r²SCAN run on Co3Fe13(101) in P4/mmm, No. 123 finished: surface energy = 2.61 J/m²
r2SCAN+U run on Li2MoP2O8 in P-3, No. 147 finished: crystal density = 3.32 g/cm³, formation energy with respect to competing phases = 34 meV per atom
r²SCAN run on Ti2SnO6 in P42/mnm finished: net magnetization = 0.00 μB per atom
r2SCAN+rVV10 run on MgCu2SiS4 in I-42m, No. 121 finished: enthalpy of formation = -0.85 eV atom⁻¹
HSE06 run on Ba5Ru2O11 in C2/c, No. 15 finished: calculated VBM–CBM gap = 2.71 eV
r2SCAN+rVV10 run on Pb2TeO5(10-1) in C2/c, No. 15 finished: surface energy = 0.67 J/m²
r²SCAN run on Ga3Nb5 in I4/mcm, No. 140 finished: first-step gravimetric H2 capacity = 0.06 %
r²SCAN run on B2 ruthenium monosilicide finished: shear modulus of elasticity = 119 GPa, Young's modulus E = 313 GPa
r²SCAN run on elpasolite GaKRb2F6 finished: K_0 = 43 GPa
r2SCAN+rVV10 run on AuInI4 in I-4, (112) surface finished: surface energy = 0.15 J/m²
r²SCAN run on TiHfPb2O6 in R3m, No. 160, spin-restricted finished: enthalpy of formation = -2.64 eV atom⁻¹
diffusion Monte Carlo on cohesion (with LDA's fixed nodes, against r2SCAN+rVV10) run on Na3BP2 in P21/c, No. 14 finished: cohesive energy correction ΔE_coh from diffusion quantum Monte Carlo = -0.13 eV atom⁻¹
r²SCAN run on Os4TaHf5 in P4/mmm, No. 123 finished: mean atomic volume = 17.6 A^3/atom
r²SCAN run on Al3CuAs2Se2 in P-4m2, No. 115 finished: mean atomic volume = 22.2 A^3/atom
r²SCAN run on Zr4CuGa in I422 finished: shear modulus of elasticity = 36 GPa, Young's modulus E = 99 GPa
r²SCAN run on Sc4LiO5 in I4/m, No. 87 finished: shear modulus of elasticity = 115.3 GPa, Young's modulus E = 284 GPa
r2SCAN+U+rVV10 run on MgCo4Te4O12Cl2 in C2/c, No. 15 finished: K_0 = 45 GPa
r²SCAN run on Ga5MnV in P4/mbm, No. 127 finished: net magnetization = 0.00 μB per atom
r2SCAN+rVV10 run on sulvanite-type copper niobium sulfide(110) finished: surface energy = 0.81 J/m²
MS2 run on Sn2InSb in I-42d, No. 122 finished: net magnetization = 0.00 μB per atom
r2SCAN+rVV10 run on LaP3O9·3H2O(20-21) in P-6, No. 174 finished: surface energy = 0.58 J/m²
r²SCAN run on Mn6CoRu in C2/m finished: K_0 = 120 GPa
r²SCAN run on SnCo2 in Cmcm, No. 63 finished: enthalpy of formation = 0.28 eV atom⁻¹
r²SCAN run on ZrNiGe in Pnma finished: crystal density = 7.93 g/cm³, formation energy with respect to competing phases = 33 meV per atom, cohesive energy per atom = 5.56 eV atom⁻¹, total DOS at the Fermi energy = 0.17 per eV per atom